Calculated properties

At the DD-RSH-CAM level, barium at the calcium position (Ba_Ca) in cubic CaF2 in Fm-3m, #225 (remark: this charge state isn't settled) shows a nearest-neighbour Ba–F distance, charge state +1 of 2.51 Å, a distance of the Ba atom from the lattice site, charge +1 of 0.07 Å, a nearest-neighbour Ba–F distance, charge state -1 of 2.56 Å, a distance of the Ba atom from the lattice site, charge -1 of 0.13 Å, a nearest-neighbour Ba–F distance, charge state -2 of 2.61 Å and a distance of the Ba atom from the lattice site, charge -2 of 0.01 Å.